Task: estimate the r²SCAN+U result for ScFeLi2O4 (Imma, No. 74).
Answer: cell volume per atom 9.7 A^3/atom

Task: estimate the r²SCAN+rVV10 result for Nb4PtCo2Se12 (C2/m, No. 12).
Answer: cell volume per atom 21.3 A^3/atom

Task: estimate the r²SCAN+rVV10 result for gamma-TiAl (P4/mmm) (no spin).
Answer: cell volume per atom 16.0 A^3/atom

Q: What does r²SCAN give for NbLaSi (P4/nmm, No. 129)?
A: The cell volume per atom is 23.4 A^3/atom.